First-principles data

crystal & symmetry & system & experiment & functional & remark & result \\
\hline
hexagonal GdCu$_{5}$ & - & +1% axial strain in the [11-20] direction & - & GGA-PBEsol & - & mean transverse strain -0.327 % \\
Ge$_{2}$ScSbTe$_{5}$ & Cm, #8 & - & - & HSE06 hybrid DFT & - & calculated smallest direct gap 0.787 eV \\
FePt$_{2}$Cu & Pmmm, #47 & +2% [010] uniaxial strain, lateral dimensions fixed & - & GGA-PBEsol & doubtful & energy relative to the unstrained cell 4.858 meV/atom \\
RbMgF3 & Pm-3m & on the lattice of KMgF3 & - & DFT-LDA & - & shear modulus (Hill average) 65.26 GPa; Young's modulus (Hill average) 164.6 GPa; elastic constant C11 209.1 GPa; elastic constant C12 67.96 GPa; elastic constant C44 61.96 GPa \\
ordered Sc$_{0.5}$In$_{0.5}$N & Pmn2$_{1}$, #31 & - & - & r2SCAN meta-GGA & - & static dielectric constant 11.7 \\
InGaPBi & P3m1 & - & - & MACE-MPA-0 (machine-learned potential) & - & elastic constant C44 14.78 GPa; Poisson's ratio (Hill average) 0.378; longitudinal speed of sound in a polycrystal 3.068 km/s; transverse speed of sound in a polycrystal 1.359 km/s; elastic Debye temperature 146.7 K \\
GeSi$_{11}$ & Pmm2, #25 & - & - & PET-OMAD-S (machine-learned potential) & - & elastic Debye temperature 528.9 K \\
GeSb$_{2}$Se$_{2}$Te$_{2}$ & - & two-dimensional crystal & - & GGA-PBEsol & doubtful & electron affinity 4.67 eV \\
NaLiCr2F8 & Immm & +0.8% biaxial strain in the (100) plane & - & revPBE & - & magnetic moment 0.50 μB/atom \\
FeRhPtAl & Pmmm, #47 & - & - & GGA-PBEsol & - & longest distance from Pt to its first shell of neighbours 2.825 Å \\
LaAg$_{2}$In & Fm-3m, #225 & - & - & SCAN & - & density of states within about 0.2 eV of the Fermi level 0.352 states/eV per atom; mean Fermi velocity 6.982 10⁵ m/s \\
AlN & - & - & band gap = 6.1 eV & GW (G0W0@PBE) & - & calculated band gap 5.65 eV \\